Computed values

With DFT-r2SCAN, we obtain for Ra(N$_{3}$)$_{2}$ in #12 an elastic bulk modulus of 15 GPa, a modulus of rigidity of 12 GPa and a modulus of elasticity of 29 GPa.

Calculations on BaLa$_{2}$O$_{4}$ in #63 with DFT-r2SCAN yield an elastic bulk modulus of 99 GPa, a modulus of rigidity of 35 GPa and a modulus of elasticity of 94 GPa.

With r²SCAN+rVV10, we obtain for Rb$_{5}$I$_{3}$BrCl in #44 an elastic bulk modulus of 14 GPa, a modulus of rigidity of 7 GPa and a modulus of elasticity of 17 GPa.

Calculations on Lu$_{2}$O$_{2}$Se in #164 with DFT-r2SCAN yield an elastic bulk modulus of 128 GPa, a modulus of rigidity of 73 GPa and a modulus of elasticity of 185 GPa.

With DFT-r2SCAN, we obtain for Zr$_{2}$CAs in #194 an elastic bulk modulus of 169 GPa, a modulus of rigidity of 106 GPa and a modulus of elasticity of 264 GPa.